Simulation summary

With rev-vdW-DF2, we obtain for SnZnS2 (space group P63mc) a formation energy from the elements of -0.6 eV atom⁻¹.